Simulation summary

Compound; Space group; Method; Result
ScGa3N4; Cm; GW (G₀W₀@r2SCAN); "calculated minimum vertical gap between the valence and conduction bands 3.61 eV; quasi-particle pole strength at the valence band top 0.77; QP weight at the CBM 0.82; calculated fundamental gap including spin–orbit effects 3.50 eV; calculated direct band gap with SOC 3.61 eV"
La(SH)3; P63/m; hybrid DFT (HSE06); "calculated minimum vertical gap between the valence and conduction bands 3.39 eV; calculated fundamental gap including spin–orbit effects 3.38 eV"
MnB12H12; C2/m; hybrid DFT (HSE06); calculated minimum vertical gap between the valence and conduction bands 4.98 eV
TiH2I3; P63/mmc; hybrid DFT (HSE06); "calculated minimum vertical gap between the valence and conduction bands 2.17 eV; calculated fundamental gap including spin–orbit effects 2.10 eV"
Rb2AgF3; C2/c; hybrid DFT (HSE06); "calculated minimum vertical gap between the valence and conduction bands 4.14 eV; calculated fundamental gap including spin–orbit effects 4.10 eV"
CsCaZrF7; Cmcm; hybrid DFT (HSE06); "calculated minimum vertical gap between the valence and conduction bands 8.41 eV; calculated fundamental gap including spin–orbit effects 8.41 eV"
KMgPdCl6; C2; hybrid DFT (HSE06); calculated minimum vertical gap between the valence and conduction bands 1.90 eV
RbCu2ThCl8; P-1; r2SCAN+U+rVV10; "calculated minimum vertical gap between the valence and conduction bands 0.34 eV; calculated fundamental gap including spin–orbit effects 0.34 eV"
AgPS; Pnma; GW (G₀W₀@r2SCAN); "calculated minimum vertical gap between the valence and conduction bands 1.17 eV; quasi-particle pole strength at the valence band top 0.75; QP weight at the CBM 0.77; calculated fundamental gap including spin–orbit effects 1.00 eV; calculated direct band gap with SOC 1.17 eV"
C4H14Al2N2O10P2; P21/c; hybrid DFT (HSE06); "calculated minimum vertical gap between the valence and conduction bands 7.16 eV; calculated fundamental gap including spin–orbit effects 7.16 eV"
V2OF5; P1; hybrid DFT (HSE06); calculated minimum vertical gap between the valence and conduction bands 2.90 eV
CsFe(SO4)2; P-3m1; r2SCAN+U; calculated minimum vertical gap between the valence and conduction bands 2.20 eV